Calculated properties

Calculations on TbFe6Ga6 in Immm, No. 71 with r2SCAN yield a plasma frequency ωp of 3.09 eV, a Fermi-surface rms average of vF of 3.67 ×10⁵ m/s, a ρ0 × λ of 22.4 ×10⁻¹⁶ Ω m², a smallest principal plasma frequency of 2.55 eV, an ωp,max of 3.89 eV and a product of bulk resistivity and mean free path (ρ0λ) along the optimal axis of 17.0 ×10⁻¹⁶ Ω m². Calculations on K2PmHoTe4 in P2/m, No. 10 with r2SCAN+rVV10 yield a ΔHf of -1.7 eV per atom.